{"compound": "Pb2KRbSb2", "space_group": "P4mm", "method": "vdW-DF-cx", "mean atomic volume [Å³ per atom]": 39.7}
{"compound": "Ga4AlAsBi4", "space_group": "R3m", "method": "r2SCAN", "ρ_calc [g/cm³]": 6.693, "mean nearest-neighbour (NN) spacing [Å]": 2.658, "cell length a [Å]": 4.403, "c [Å]": 53.95, "mean Bi-site bond distance (CN = 4) [Å]": 2.725}
{"compound": "Mg6Hf2ZrIn3", "space_group": "C2/m", "method": "r2SCAN", "mean atomic volume [Å³ per atom]": 21.1}
{"compound": "CaGe", "space_group": "Cmcm", "system": "+3% (001) biaxial strain", "method": "LDA", "remark": "without LO-TO splitting", "highest Γ-point phonon frequency [cm-1]": 214}
{"compound": "InLi2RbCl6", "space_group": "R-3", "method": "HSE06", "calculated band gap [eV]": 5.41}
{"compound": "Al3SeS", "space_group": "P2/m", "method": "r2SCAN", "lowest zone-center optical phonon frequency (negative if imaginary) [cm-1]": -125.2}
{"compound": "AgAuF6", "space_group": "P312", "method": "r²SCAN-L", "mean atomic volume [Å³ per atom]": 14.5}
{"compound": "GaIn4N5", "space_group": "I-4m2", "method": "PBEsol", "lowest zone-center optical phonon frequency (negative if imaginary) [cm-1]": 78.94}
{"compound": "Zr2RuSi2", "space_group": "Immm", "system": "-0.5% uniaxial strain along [001]", "method": "r2SCAN", "mean atomic volume [Å³ per atom]": 16.7}
{"compound": "Ir2LaCa", "space_group": "Fm-3m", "method": "HSE06", "E_form [eV per atom]": -0.36}
{"compound": "Ru2Al3", "space_group": "I4/mmm", "system": "-3% biaxial strain in the (110) plane", "method": "PBEsol+DMFT", "maximum dynamically screened moment of a d shell in the paramagnetic state [μ_B]": 0.000, "largest instantaneous d-electron local moment [μ_B]": 1.350, "quasiparticle mass renormalisation": 1.073}
{"compound": "Zn4CdMgO6", "space_group": "P3m1", "method": "PBEsol", "hole conductivity effective mass (directional harmonic mean) [m0]": 0.577, "G_VRH [GPa]": 34.18, "Hill Young's modulus E_H [GPa]": 94.30, "single-crystal elastic constant C11 [GPa]": 178.3, "single-crystal elastic constant C12 [GPa]": 106.8}